First-principles data

Fe2Mg2Se5 (No. 13) by r2SCAN+rVV10 -> heat of formation -0.81 eV per atom
Mn3Cu4Si (P-6m2) by r2SCAN -> G 50 GPa, Young's modulus (Y) 131 GPa